DFT (r2SCAN) gives Y3ONS2 (C2/m) an rms atomic displacement of yttrium per Cartesian direction at 298 K of 0.070 Å, an rms atomic displacement of oxygen per Cartesian direction at 298 K of 0.076 Å, an rms atomic displacement of nitrogen per Cartesian direction at 298 K of 0.077 Å and an rms atomic displacement of sulfur per Cartesian direction at 298 K of 0.085 Å.
DFT (r2SCAN) gives Rb2PbO3 (Cmc21) an rms atomic displacement of rubidium per Cartesian direction at 298 K of 0.141 Å, an rms atomic displacement of lead per Cartesian direction at 298 K of 0.099 Å and an rms atomic displacement of oxygen per Cartesian direction at 298 K of 0.141 Å.